Computed values

Q: What does DFT (r2SCAN) give for BaSrZnWO6 (F-43m, no. 216) (remark: doubtful: it includes the strain energy of another functional's geometry)?
A: The mixing energy relative to Ba2ZnWO6 and Sr2ZnWO6 in the Fm-3m structure is 6.608 meV/atom.